## amorphous oxide with a metal composition of In:Ga:Zn = 1:3:6, O atom (of a hydroxyl; neighbours Zn at 1.96 Å (which has 4 O), In at 2.03 Å (4 O); H at 0.993 Å; 0.99 Å from the defect) at interstitial H (charge +1; as a hydroxyl; nearest metals Zn at 2.5 Å, Ga at 2.7 Å, In at 2.8 Å, Zn at 3.0 Å and Zn at 3.1 Å)
r2SCAN with half a core hole results
remark: such values missed their lab check; a learned potential made the glass
O K-edge XAS onset shift vs. the same atom in the defect-free structure: 1.44 eV
defect-induced shift of the same atom's O K-edge absorption centroid: 1.79 eV

## amorphous In-Zn oxide (In:Zn = 1:5), O atom (neighbours Zn at 1.88 Å (which has 3 O), Zn at 1.90 Å (4 O), Zn at 1.92 Å (4 O); 3.35 Å from the defect) at an O vacancy (charge 0; the missing O was bonded to 4 Zn; nearest metals Zn at 1.6 Å, Zn at 1.7 Å, Zn at 1.8 Å, Zn at 2.0 Å and Zn at 3.4 Å)
r2SCAN with half a core hole results
remark: such values missed their lab check; a learned potential made the glass
O K-edge XAS onset shift vs. the same atom in the defect-free structure: -0.65 eV
defect-induced shift of the same atom's O K-edge absorption centroid: -0.16 eV

## amorphous oxide with a metal composition of In:Ga:Zn = 3:2:1, O atom (neighbours Ga at 1.86 Å (which has 4 O), Ga at 1.94 Å (5 O), Zn at 2.05 Å (5 O), In at 2.36 Å (6 O); 2.26 Å from the defect) at an O vacancy (charge +2; the missing O was bonded to 1 In, 2 Ga and 1 Zn; nearest metals In at 2.3 Å, Ga at 2.3 Å, Ga at 2.4 Å, Zn at 2.9 Å and Ga at 3.0 Å)
r2SCAN with a full core hole results
remark: such values missed their lab check; a learned potential made the glass
O K-edge XAS onset shift vs. the same atom in the defect-free structure: -0.32 eV
defect-induced shift of the same atom's O K-edge absorption centroid: -0.01 eV

## amorphous oxide with a metal composition of In:Ga:Zn = 2:1:1, O atom (neighbours In at 2.05 Å (which has 4 O), In at 2.07 Å (5 O), In at 2.12 Å (5 O); 2.22 Å from the defect) at an O vacancy (charge +2; the missing O was bonded to 2 In and 2 Ga; nearest metals In at 2.2 Å, In at 2.5 Å, Ga at 2.5 Å, Ga at 2.6 Å and In at 3.0 Å)
LAK with a full core hole on r2SCAN geometries results
remark: such values missed their lab check; a learned potential made the glass; includes a lasting rearrangement of the glass
O K-edge XAS onset shift vs. the same atom in the defect-free structure: 0.33 eV
defect-induced shift of the same atom's O K-edge absorption centroid: -0.08 eV

## low-density amorphous InGaZnO4 (5.53 g/cm³), O atom (neighbours Ga at 1.80 Å (which has 4 O), In at 2.13 Å (5 O), In at 2.20 Å (5 O); 2.74 Å from the defect) at an O vacancy (charge 0; the missing O was bonded to 2 In and 2 Ga; nearest metals Ga at 1.8 Å, In at 1.9 Å, Ga at 2.4 Å, In at 2.6 Å and Ga at 3.4 Å)
r2SCAN with half a core hole results
remark: such values missed their lab check; a learned potential made the glass
O K-edge XAS onset shift vs. the same atom in the defect-free structure: 0.04 eV
defect-induced shift of the same atom's O K-edge absorption centroid: -0.34 eV

## amorphous oxide with a metal composition of In:Ga:Zn = 2:3:1, O atom (neighbours Ga at 1.82 Å (which has 4 O), Ga at 1.86 Å (4 O), Zn at 1.91 Å (3 O); 3.62 Å from the defect) at an O vacancy (charge 0; the missing O was bonded to 2 Ga and 1 Zn; nearest metals Ga at 0.9 Å, Ga at 2.0 Å, Zn at 2.2 Å, Zn at 2.9 Å and Ga at 3.2 Å)
r2SCAN with half a core hole results
remark: such values missed their lab check; a learned potential made the glass; includes a lasting rearrangement of the glass
O K-edge XAS onset shift vs. the same atom in the defect-free structure: 0.07 eV
defect-induced shift of the same atom's O K-edge absorption centroid: -0.06 eV

## amorphous oxide with a metal composition of In:Ga:Zn = 5:1:6, O atom (neighbours Zn at 1.88 Å (which has 3 O), In at 2.06 Å (4 O), In at 2.12 Å (5 O); 2.43 Å from the defect) at an O vacancy (charge +2; the missing O was bonded to 3 In and 1 Ga; nearest metals In at 2.4 Å, In at 2.5 Å, Ga at 2.6 Å, In at 2.8 Å and Zn at 3.4 Å)
r2SCAN with a full core hole results
remark: such values missed their lab check; a learned potential made the glass
O K-edge XAS onset shift vs. the same atom in the defect-free structure: -0.13 eV
defect-induced shift of the same atom's O K-edge absorption centroid: -0.26 eV

## amorphous ternary oxide containing indium and gallium in a mole ratio of 2 to 1, O atom (neighbours Ga at 1.88 Å (which has 4 O), In at 2.09 Å (5 O), In at 2.13 Å (5 O); 2.59 Å from the defect) at an O vacancy (charge +2; the missing O was bonded to 4 In; nearest metals In at 2.1 Å, In at 2.2 Å, In at 2.4 Å, In at 2.7 Å and In at 3.2 Å)
r2SCAN with a full core hole results
remark: such values missed their lab check; a learned potential made the glass
O K-edge XAS onset shift vs. the same atom in the defect-free structure: -0.34 eV
defect-induced shift of the same atom's O K-edge absorption centroid: 0.19 eV

## amorphous ternary oxide containing indium and gallium in a mole ratio of 3 to 1, O atom (of a hydroxyl; neighbours In at 2.13 Å (which has 6 O), Ga at 2.20 Å (5 O), In at 2.25 Å (6 O); H at 0.974 Å; 0.97 Å from the defect) at interstitial H (charge +1; as a hydroxyl; nearest metals Ga at 2.2 Å, In at 2.6 Å, In at 2.6 Å, In at 2.7 Å and In at 2.7 Å)
r2SCAN with a full core hole results
remark: such values missed their lab check; a learned potential made the glass
O K-edge XAS onset shift vs. the same atom in the defect-free structure: 1.97 eV
defect-induced shift of the same atom's O K-edge absorption centroid: 1.16 eV

## amorphous In-Ga oxide (In:Ga = 1:1), O atom (neighbours Ga at 1.84 Å (which has 4 O), Ga at 1.88 Å (3 O), In at 2.17 Å (6 O); 2.49 Å from the defect) at an O vacancy (charge 0; the missing O was bonded to 1 In and 2 Ga; nearest metals Ga at 1.5 Å, In at 1.6 Å, Ga at 2.6 Å, Ga at 3.3 Å and In at 3.4 Å)
r2SCAN with a full core hole results
remark: such values missed their lab check; a learned potential made the glass
O K-edge XAS onset shift vs. the same atom in the defect-free structure: -0.32 eV
defect-induced shift of the same atom's O K-edge absorption centroid: -0.18 eV

## amorphous ternary oxide containing gallium and zinc in a mole ratio of 1 to 5, O atom (neighbours Zn at 1.91 Å (which has 4 O), Zn at 1.99 Å (4 O), Zn at 2.02 Å (5 O), Zn at 2.03 Å (4 O); 3.3 Å from the defect) at an O vacancy (charge 0; the missing O was bonded to 2 Ga and 1 Zn; nearest metals Ga at 1.3 Å, Ga at 1.5 Å, Zn at 2.6 Å, Zn at 3.1 Å and Zn at 3.1 Å)
r2SCAN with half a core hole results
remark: such values missed their lab check; a learned potential made the glass
O K-edge XAS onset shift vs. the same atom in the defect-free structure: -0.13 eV
defect-induced shift of the same atom's O K-edge absorption centroid: 0.28 eV

## amorphous ternary oxide containing gallium and zinc in a mole ratio of 1 to 2, O atom (neighbours Zn at 1.86 Å (which has 2 O), Zn at 1.90 Å (4 O), Zn at 2.05 Å (4 O), Zn at 2.10 Å (4 O); 2.67 Å from the defect) at an O vacancy (charge 0; the missing O was bonded to 1 Ga and 3 Zn; nearest metals Zn at 1.4 Å, Ga at 1.7 Å, Zn at 2.5 Å, Zn at 2.7 Å and Zn at 2.8 Å)
r2SCAN with a full core hole results
remark: such values missed their lab check; a learned potential made the glass
O K-edge XAS onset shift vs. the same atom in the defect-free structure: -0.09 eV
defect-induced shift of the same atom's O K-edge absorption centroid: -0.15 eV

## amorphous oxide with a metal composition of In:Ga:Zn = 2:1:3, O atom (neighbours In at 2.08 Å (which has 5 O), In at 2.09 Å (4 O), In at 2.18 Å (6 O); 2.61 Å from the defect) at an O vacancy (charge 0; the missing O was bonded to 3 In and 1 Zn; nearest metals In at 1.7 Å, Zn at 1.9 Å, In at 2.5 Å, In at 2.6 Å and In at 3.2 Å)
r2SCAN with a full core hole results
remark: such values missed their lab check; a learned potential made the glass; includes a lasting rearrangement of the glass
O K-edge XAS onset shift vs. the same atom in the defect-free structure: -1.20 eV
defect-induced shift of the same atom's O K-edge absorption centroid: -0.03 eV

## amorphous In-Zn oxide (In:Zn = 1:3), O atom (of a hydroxyl; neighbours Zn at 2.01 Å (which has 4 O), Zn at 2.01 Å (5 O), Zn at 2.04 Å (4 O); H at 0.971 Å; 0.97 Å from the defect) at interstitial H (charge +1; as a hydroxyl; nearest metals Zn at 2.2 Å, Zn at 2.3 Å, Zn at 2.5 Å, Zn at 2.7 Å and Zn at 2.7 Å)
r2SCAN with half a core hole results
remark: such values missed their lab check; a learned potential made the glass
O K-edge XAS onset shift vs. the same atom in the defect-free structure: 2.08 eV
defect-induced shift of the same atom's O K-edge absorption centroid: 1.16 eV

## amorphous ternary oxide containing indium and zinc in a mole ratio of 1 to 1, O atom (neighbours Zn at 1.93 Å (which has 4 O), Zn at 1.95 Å (4 O), Zn at 2.17 Å (4 O), In at 2.20 Å (5 O); 2.61 Å from the defect) at an O vacancy (charge +2; the missing O was bonded to 1 In and 3 Zn; nearest metals In at 1.9 Å, Zn at 2.2 Å, Zn at 2.6 Å, Zn at 3.0 Å and Zn at 3.3 Å)
LAK with a full core hole on r2SCAN geometries results
remark: such values missed their lab check; a learned potential made the glass; includes a lasting rearrangement of the glass
O K-edge XAS onset shift vs. the same atom in the defect-free structure: 0.35 eV
defect-induced shift of the same atom's O K-edge absorption centroid: 0.07 eV

## amorphous ternary oxide containing gallium and zinc in a mole ratio of 2 to 1, O atom (neighbours Ga at 1.87 Å (which has 3 O), Ga at 1.88 Å (5 O), Ga at 1.98 Å (5 O); 3.06 Å from the defect) at an O vacancy (charge 0; the missing O was bonded to 3 Ga; nearest metals Ga at 1.4 Å, Ga at 1.6 Å, Ga at 2.0 Å, Zn at 3.4 Å and Ga at 3.5 Å)
LAK with a full core hole on r2SCAN geometries results
remark: such values missed their lab check; a learned potential made the glass
O K-edge XAS onset shift vs. the same atom in the defect-free structure: -1.01 eV
defect-induced shift of the same atom's O K-edge absorption centroid: 0.13 eV

## amorphous oxide with a metal composition of In:Ga:Zn = 1:1:2, O atom (of a hydroxyl; neighbours Zn at 2.09 Å (which has 4 O), In at 2.16 Å (6 O), In at 2.32 Å (5 O); H at 0.995 Å; 1.0 Å from the defect) at interstitial H (charge +1; as a hydroxyl; nearest metals Zn at 2.5 Å, Zn at 2.5 Å, In at 2.7 Å, In at 2.7 Å and In at 2.7 Å)
LAK with a full core hole on r2SCAN geometries results
remark: such values missed their lab check; a learned potential made the glass; includes a lasting rearrangement of the glass
O K-edge XAS onset shift vs. the same atom in the defect-free structure: 1.74 eV
defect-induced shift of the same atom's O K-edge absorption centroid: 0.94 eV

## amorphous In2O3, O atom (of a hydroxyl; neighbours In at 2.10 Å (which has 5 O), In at 2.27 Å (6 O); H at 0.981 Å; 0.98 Å from the defect) at interstitial H (charge +1; as a hydroxyl; nearest metals In at 2.6 Å, In at 2.6 Å, In at 2.6 Å, In at 2.7 Å and In at 2.8 Å)
r2SCAN with half a core hole results
remark: such values missed their lab check; a learned potential made the glass
O K-edge XAS onset shift vs. the same atom in the defect-free structure: 1.74 eV
defect-induced shift of the same atom's O K-edge absorption centroid: 1.72 eV

## amorphous ternary oxide containing indium and zinc in a mole ratio of 5 to 1, O atom (of a hydroxyl; neighbours In at 2.15 Å (which has 5 O), In at 2.23 Å (5 O), In at 2.44 Å (6 O); H at 0.983 Å; 0.98 Å from the defect) at interstitial H (charge +1; as a hydroxyl; nearest metals In at 2.6 Å, In at 2.8 Å, In at 2.9 Å, In at 2.9 Å and In at 3.1 Å)
LAK with a full core hole on r2SCAN geometries results
remark: such values missed their lab check; a learned potential made the glass
O K-edge XAS onset shift vs. the same atom in the defect-free structure: 2.36 eV
defect-induced shift of the same atom's O K-edge absorption centroid: 0.93 eV

## amorphous ternary oxide containing indium and zinc in a mole ratio of 2 to 1, O atom (neighbours In at 2.08 Å (which has 6 O), In at 2.10 Å (5 O), In at 2.14 Å (5 O); 2.88 Å from the defect) at an O vacancy (charge 0; the missing O was bonded to 3 In; nearest metals In at 1.6 Å, In at 2.0 Å, In at 2.3 Å, In at 3.6 Å and In at 3.6 Å)
r2SCAN with a full core hole results
remark: such values missed their lab check; a learned potential made the glass; it may ionize in a larger cell
O K-edge XAS onset shift vs. the same atom in the defect-free structure: -0.15 eV
defect-induced shift of the same atom's O K-edge absorption centroid: -0.11 eV

## amorphous oxide with a metal composition of In:Ga:Zn = 4:1:1, O atom (of those within 4 Å) whose 1s level changes most at an O vacancy (charge +2)
LAK with a full core hole on r2SCAN geometries results
remark: such values missed their lab check; a learned potential made the glass; some sites include a lasting rearrangement of the glass
ΔE_onset at the O K absorption edge (same atom, with defect minus without), mean over 31 sites: -0.25 eV
minimum signed shift among 31 sites of the O K-edge NEXAFS onset from that of the same atom in the defect-free cell: -1.53 eV
ΔE_onset (O K-edge XAS, same atom with defect minus without, max over 31 sites): 0.39 eV
1σ dispersion of the change in onset position of the oxygen K absorption edge over 31 sites: 0.35 eV
ΔE_onset at the O K absorption edge (same atom, with defect minus without), mean over the 5 sites with 2 In + 1 Ga coordination: -0.25 eV
ΔE_onset(O K-edge), defect minus pristine at the same atom, mean of 4 sites bonded to 2 In, 1 Ga and 1 Zn: -0.31 eV

## Ga2O3 with an amorphous structure, O atom (neighbours Ga at 1.85 Å (which has 5 O), Ga at 1.89 Å (4 O), Ga at 1.90 Å (5 O); 2.39 Å from the defect) at an O vacancy (charge +2; the missing O was bonded to 4 Ga; nearest metals Ga at 2.0 Å, Ga at 2.1 Å, Ga at 2.5 Å, Ga at 2.7 Å and Ga at 3.1 Å)
LAK with a full core hole on r2SCAN geometries results
remark: such values missed their lab check; a learned potential made the glass
O K-edge XAS onset shift vs. the same atom in the defect-free structure: 0.49 eV
defect-induced shift of the same atom's O K-edge absorption centroid: 0.25 eV

## amorphous In-Ga-Zn oxide (In:Ga:Zn = 1:2:1), O atom (of those within 4 Å) whose 1s level changes most at an O vacancy (charge 0)
r2SCAN with half a core hole results
remark: such values missed their lab check; a learned potential made the glass; some sites include a lasting rearrangement of the glass
ΔE_onset at the O K absorption edge (same atom, with defect minus without), mean over the 4 sites with 1 In + 2 Ga coordination: -0.35 eV
ΔE_onset(O K-edge), defect minus pristine at the same atom, mean of 9 sites bonded to 1 In, 1 Ga and 1 Zn: -0.28 eV
ΔE_onset(O K-edge), defect minus pristine at the same atom, mean of 3 sites bonded to 1 In, 1 Ga and 2 Zn: -0.42 eV
O K-edge absorption centroid shift relative to the same atom without the defect, averaged over 32 sites: -0.07 eV
O K-edge absorption centroid shift relative to the same atom without the defect, minimum over 32 sites: -0.53 eV
defect-induced shift of the O K-edge XAS centroid for the same atom (highest of 32 sites): 0.74 eV

## amorphous In-Ga-Zn oxide (In:Ga:Zn = 3:1:1), O atom (neighbours Ga at 1.87 Å (which has 4 O), In at 2.18 Å (5 O), In at 2.26 Å (3 O), In at 2.34 Å (6 O); 2.45 Å from the defect) at an O vacancy (charge 0; the missing O was bonded to 2 In and 1 Ga; nearest metals In at 1.4 Å, Ga at 1.8 Å, In at 2.9 Å, In at 3.3 Å and Zn at 3.5 Å)
r2SCAN with half a core hole results
remark: such values missed their lab check; a learned potential made the glass; includes a lasting rearrangement of the glass
O K-edge XAS onset shift vs. the same atom in the defect-free structure: 0.12 eV
defect-induced shift of the same atom's O K-edge absorption centroid: -0.10 eV